[DFT (PBEsol)] sulfur at an asymmetric Σ75 (3 -4 0)/(2 -11 10) grain boundary with a misorientation of 52.2° in CsCl-type RuAl, lowest arrangement found, 3.0 solute atoms per nm² (remark: not checked against measurements; the solute changed the boundary's structure): mean energy change per solute atom on segregation from its lowest-energy site in bulk RuAl (negative if trapped) = -3.90 eV